Task: estimate the r2SCAN+rVV10 result for CaSn$_2$As$_2$ (space group R$\bar{3}$m).
Answer: bulk modulus B$_0$ 50 GPa